Calculated properties

PBEsol + non-self-consistent spin-orbit coupling on rescaled r²SCAN geometries gives an unsupported nanowire of diameter 0.48 nm with its axis along [100], made of AlRu [No. 221] (4 atoms/cell, cell formula Al2Ru2, 300 K, I ∥ wire axis) (remark: not checked against measurements) a ballistic conductance Gb of 3.93 G₀, a conductance per unit cross-section in the ballistic limit of 1.72 ×10¹⁵ S/m², a ballistic conductance per unit area relative to bulk of 1.36 and a conductivity ratio σ/σ_bulk assuming equal, constant relaxation times of 1.16.